Formula & Symmetry & System & Functional & Remark & Result \\
\hline
Li2FeSiO4 & Pmn21 & at 600 K & r2SCAN+U & - & cubic forces at classical thermal displacements percent of harmonic 22; four phonon percent of heat carrying phonons scattering 11; tunnelling percent of conductivity 12 \\
ZnCa₂F₆ & P2₁/c, No. 14 & holes & r2SCAN+SOC & The holes are so heavy that they may hop rather than move in bands, which the calculation assumes & Seebeck coefficient at 300 K (doping 1e+18 per cm³) 831 μV/K; Seebeck coefficient at 300 K (doping 1e+19 per cm³) 633 μV/K; Seebeck coefficient at 300 K (doping 1e+20 per cm³) 434 μV/K; Seebeck coefficient at 300 K (doping 1e+21 per cm³) 232 μV/K \\